DFT results

r2SCAN+rVV10 gives the (0001) surface of WMo2O8 (space group P-3m1) (ending in O over Mo) a Δz of surface O (positive away from the slab center) of 0.00 angstrom. r2SCAN+rVV10 predicts that the (001) surface of Rb2CdCl4 (rubidium tetrachlorocadmate) (space group I4/mmm, no. 139) (top layer Cl, then Rb) has a Δz of surface Cl (positive away from the slab center) of 0.01 angstrom. r2SCAN meta-GGA gives the (011) surface of BaSbF5 (space group Pbcm, no. 57) (top layer F, then F, F, F and SbF) a Δz of surface F (positive away from the slab center) of 0.16 angstrom. r2SCAN meta-GGA predicts that the (110) surface of Ag2PdF6 (space group P42/mnm, no. 136) (top layer F, then 2 F) has a Δz of surface F (positive away from the slab center) of 0.00 angstrom. r2SCAN meta-GGA gives the (001) surface of Cu3SnF8 (space group C222, no. 21) (top layer half a plane of CuF2, then Cu) a Δz of surface Cu (positive away from the slab center) of -0.03 angstrom and a Δz of surface F (positive away from the slab center) of 0.17 angstrom. r2SCAN meta-GGA gives the (001) surface of LaNiO2 (space group P4/mmm) (ending in half a plane of NiO2 over La) a Δz of surface Ni (positive away from the slab center) of -0.20 angstrom and a Δz of surface O (positive away from the slab center) of -0.41 angstrom. r2SCAN meta-GGA gives the (010) surface of SrRh2Ga2 (space group Fddd, no. 70) (top layer Ga, then SrRh2) a Δz of surface Ga (positive away from the slab center) of -0.15 angstrom. r2SCAN meta-GGA predicts that the (100) surface of CsLa(SO4)2 (cesium lanthanum sulfate) (space group P21/c, no. 14) (top layer Cs, then 2 O) has a Δz of surface Cs (positive away from the slab center) of -0.32 angstrom. r2SCAN meta-GGA gives the (001) surface of SmPdSn (space group Pnma) (ending in PdSn over Sm) a Δz of surface Sn (positive away from the slab center) of 0.05 angstrom and a Δz of surface Pd (positive away from the slab center) of -0.31 angstrom. r2SCAN meta-GGA gives the (111) surface of MnCu3 (space group Pm-3m, no. 221) (top layer MnCu3, then MnCu3) a Δz of surface Cu (positive away from the slab center) of -0.09 angstrom and a Δz of surface Mn (positive away from the slab center) of 0.10 angstrom. r2SCAN meta-GGA gives the (111) surface of NbRu2Ir (space group P4/mmm) (ending in NbRu2Ir over NbRu2Ir) a Δz of surface Nb (positive away from the slab center) of -0.12 angstrom, a Δz of surface Ru (positive away from the slab center) of -0.07 angstrom and a Δz of surface Ir (positive away from the slab center) of -0.07 angstrom. r2SCAN+rVV10 predicts that the (001) surface of ZnIn2SeS3 (space group P2/m, no. 10) (top layer Se, then S) has a Δz of surface Se (positive away from the slab center) of 0.02 angstrom. r2SCAN meta-GGA gives the (011) surface of Sc5As4Se (space group Immm, no. 71) (top layer half a plane of Se, then Sc) a Δz of surface Se (positive away from the slab center) of 0.13 angstrom. r2SCAN meta-GGA predicts that the (021) surface of Pu3Co (space group Cmcm, no. 63) (top layer Pu, then PuCo) has a Δz of surface Pu (positive away from the slab center) of -0.21 angstrom. r2SCAN meta-GGA gives the (100) surface of SrPdSi (space group P213, no. 198) (top layer Pd, then Sr) a Δz of surface Pd (positive away from the slab center) of -0.13 angstrom. r2SCAN+rVV10 predicts that the (01-2) surface of GeVTe3 (space group P-1) (ending in Te over Ge) has a Δz of surface Te (positive away from the slab center) of 0.00 angstrom. r2SCAN meta-GGA predicts that the (010) surface of Na3MgHP2O8 (space group P-1, no. 2) (top layer half a plane of NaMg, then 2 O) has a Δz of surface Na (positive away from the slab center) of -0.25 angstrom and a Δz of surface Mg (positive away from the slab center) of -1.24 angstrom. r2SCAN meta-GGA predicts that the (010) surface of Nb3GaC (space group Cmcm, no. 63) (top layer Ga, then 2 Nb) has a Δz of surface Ga (positive away from the slab center) of -0.01 angstrom. r2SCAN meta-GGA gives the (10-1) surface of FeRuO4 (space group P21/c, no. 14) (top layer 2 O, then FeRu) a Δz of surface O (positive away from the slab center) of 0.08 angstrom. r2SCAN meta-GGA gives the (101) surface of D022-TiGa3 (space group I4/mmm, no. 139) (top layer half a plane of Ga, then Ga and Ti) a Δz of surface Ga (positive away from the slab center) of -0.17 angstrom. r2SCAN+rVV10 predicts that the (10-1) surface of UO2(SeO3) (space group P21/m) (ending in Se (out of O2Se) over 2 O, 2 O (out of O2Se) and O) has a Δz of surface Se (positive away from the slab center) of -0.16 angstrom. r2SCAN meta-GGA predicts that the (0001) surface of Ti6O (space group P-31m, no. 162) (top layer half a plane of O, then 3 Ti) has a Δz of surface O (positive away from the slab center) of -0.26 angstrom. r2SCAN meta-GGA gives the (10-11) surface of Y3InO6 (space group R-3, no. 148) (top layer half a plane of In, then YO) a Δz of surface In (positive away from the slab center) of -0.47 angstrom. r2SCAN+rVV10 predicts that the (0001) surface of Bi6MnSe10 (space group R-3m, no. 166) (top layer Se, then Bi, Se, Bi, Se, Se, Bi and Se) has a Δz of surface Se (positive away from the slab center) of 0.00 angstrom.